We ran HSE06 on Cs$_{3}$RbZn$_{2}$F$_{9}$ (space group P$\bar{3}$m1, trigonal) and found that its calculated electronic band gap is 0.0 eV.

When Au2AgSb (space group Pmc21) is calculated with r²SCAN, the ħω_p (intraband, unscreened) is 6.11 eV, the smallest principal value of unscreened ħω_p is 5.96 eV, the position of the lowest plasmon resonance is 10.68 eV, the LSPR quality factor −ε′/ε″ (λ = 633 nm) is 0.93, the solar energy absorption of an opaque layer is 26 % and the T$_{vis}$ of a 10 nm film is 24 %.

When MnCoRhGe (space group F$\bar{4}$3m, cubic) is calculated with r²SCAN, the perceptual lightness L* is 74, the a* is -6, the CIELAB yellow-blue coordinate b* is -4 and the chroma (C*$_{ab}$) is 7.

We ran r²SCAN on Ti4VGa3 (space group I4/mcm) and found that its modulus of rigidity is 79.0 GPa, its tensile modulus is 196 GPa, its lateral contraction ratio ν is 0.24, its calculated density is 5.93 g/cm^3, its bulk modulus under hydrostatic loading is 127 GPa and its universal anisotropy index (5G_V/G$_{R}$ + K$_{V}$/K$_{R}$ − 6) is 0.26.

When CsCuCdO2 (space group P2/c, no. 13) is calculated with r²SCAN, the average QTAIM charge of Cs is 0.84 e, the average QTAIM charge of Cu is 0.49 e, the average QTAIM charge of Cd is 1.07 e and the average QTAIM charge of O is -1.20 e.

When LaFe$_{2}$Ni$_{3}$ (space group P6/mmm, hexagonal) is calculated with r²SCAN, the heat of formation is -0.1 eV atom⁻¹.

We ran r²SCAN+rVV10 on C$_{14}$H$_{4}$O$_{6}$ (space group P2$_{1}$/c, monoclinic) and found that its C 2p orbital occupancy per atom is 2.5, its DOS-weighted average of E − E$_{VBM}$ over occupied C 2p states is -5.12 eV, its H 1s orbital occupancy per atom is 0.7, its DOS-weighted average of E − E$_{VBM}$ over occupied H 1s states is -5.29 eV, its O 2p orbital occupancy per atom is 4.5 and its DOS-weighted average of E − E$_{VBM}$ over occupied O 2p states is -3.56 eV.

When ZnScF5 (space group C2/c) is calculated with r²SCAN+SOC, the r2SCAN-calculated gap including spin-orbit effects is 6.18 eV.

We ran r²SCAN on LaIrPtAl2 (space group P4/nmm) and found that its Fermi-level DOS projected onto La 5d orbitals (per eV per La atom) is 0.84, its Fermi-level DOS projected onto La 4f orbitals (per eV per La atom) is 0.087, its Fermi-level DOS projected onto Ir 5d orbitals (per eV per Ir atom) is 0.21, its Fermi-level DOS projected onto Pt 5d orbitals (per eV per Pt atom) is 0.25 and its Fermi-level DOS projected onto Al 3p orbitals (per eV per Al atom) is 0.52.

We ran r²SCAN on K4Hf5O12 (space group P-3m1) and found that its bulk elastic modulus is 147 GPa.

We ran r²SCAN+rVV10 shifted to the HSE06 gap on C6H8NNaO5 (space group Ima2) and found that its index of refraction for a-polarized light (589 nm) is 1.45, its real part of the refractive index for E ∥ b at 589 nm is 2.48 and its n (E ∥ c, λ = 589 nm) is 1.81.

We ran HSE06 on C$_{15}$H$_{16}$O$_{2}$ (space group P2$_{1}$, monoclinic) and found that its calculated electronic band gap is 4.8 eV.

When SbClF$_{8}$ (space group P$\bar{1}$, triclinic) is calculated with HSE06, the calculated smallest valence-to-conduction band separation at the same k-point is 5.43 eV, the calculated fundamental gap including spin–orbit effects is 5.43 eV and the calculated lowest direct bandgap including spin-orbit interaction is 5.43 eV.

When γ-brass Au$_{9}$In$_{4}$ is calculated with r²SCAN, the perceptual lightness L* is 90, the a* is 1, the CIELAB yellow-blue coordinate b* is 4 and the chroma (C*$_{ab}$) is 4.

We ran r²SCAN on Sr$_{3}$Pd$_{2}$In$_{9}$ (space group Immm, orthorhombic) and found that its ħω_p (intraband, unscreened) is 3.41 eV, its smallest principal value of unscreened ħω_p is 3.13 eV, its position of the lowest plasmon resonance is 11.38 eV, its LSPR quality factor −ε′/ε″ (λ = 633 nm) is 0.22, its solar energy absorption of an opaque layer is 38 % and its T$_{vis}$ of a 10 nm film is 23 %.

We ran r²SCAN+rVV10 on CdBiSb (space group P1, triclinic) and found that its density of states at the Fermi energy is 0.37 per eV per atom.